Formula, Space group, System, Theory, Remark, Work function [eV]
tetragonal Ni2AuIn2, P4/mbm, "(1 0 0) slab, 13.7-Å-thick slab", AM05, -, 3.9
orthorhombic TiSiC2, Pmc21, "(0 1 0) slab, 11.9-Å-thick slab", DFT-PBEsol, -, 3.9
hexagonal niobium ditelluride (NbTe2), P63/mmc, "two-dimensional crystal, 1L", r²SCAN+D3(BJ), -, 4.7
Ca2Ir2In, -, "thin (100)-oriented layer, ~10 Å thick, indexed on the ordered crystal's axes", DFT-HSE06, -, 2.9
orthorhombic FeCo5, Cmmm, "(0 1 0) slab, 21.0-Å-thick slab", HISS, -, 4.1
Au3In5Sn, -, "thin (010)-oriented layer, ~14 Å slab cut parallel to the {110} planes of the cubic parent structure", DFT (LDA), -, 4.3
tetragonal CsO2, I4/mmm, "(001) surface, 17.9 Å film", rev-vdW-DF2, -, 4.3
monoclinic Zr3Ni2Si4, C2/m, "(1 1 0) slab, 10.8-Å-thick slab", DFT-PBEsol, -, 3.8
orthorhombic VW2Si6, C222, "(0 0 1) slab, 12.9-Å-thick slab", HISS, -, 4.3
SnHgSe2, R3m, "sheet, 3 layers", r²SCAN+D3(BJ), doubtful, 4.2
V3PO7, -, "(11-20) film, about 8 Å thick (on the ordered crystal's own axes), with Mn for the outermost V", DFT-PBEsol, -, 4.2
hexagonal Zr3PtPd2Zn3, P-62m, "(10-10) slab, 6.2-Å-thick slab", DFT-r2SCAN, -, 3.7
tetragonal PtAu, P4/nmm, "(1 0 0) slab, 11.2-Å-thick slab", DFT-HSE06, -, 5.0
tetragonal Co4ZnAl5, P4/mmm, "(1 1 0) slab, 8.0-Å-thick slab", DFT-r2SCAN, -, 4.8
Sr2InSn, P21/m, "(100) surface, 6.2 Å film", DFT-PBEsol, -, 3.1
Ni2AgCuIn8, P422, "(110) surface, 4.6 Å film", HISS, -, 4.2